IrAl [Pm-3m], vacancy-mediated migration of Sb, substitutional on the Ir site, paired with V_Ir by optB86b-vdW on r²SCAN geometries (remark: the same calculation in r2SCAN missed its lab check; may not be converged with the cell's size; an upper bound) => activation energy of diffusion at a fixed vacancy concentration 3.53 eV